Computed values

[r2SCAN+rVV10] OH-terminated α-cristobalite SiO2(101) with 4.9 single Si-OH groups per nm², band of the O-H stretch of hydrogen-bonded OH bonded to Si (one mode per cell) at the reacting site after the step O-H* + Ir(EtCp)(cod) → O-Ir(cod)* + EtCpH (cod = 1,5-cyclooctadiene), 1.6 nm² per periodic cell (remark: the product may have lower forms): mean bond distance of the stretching bonds = 0.977 Å, bond-parallel Cartesian force constant k∥ between the two bonded atoms = 43.2 eV/Å², H···O hydrogen-bond length = 2.07 Å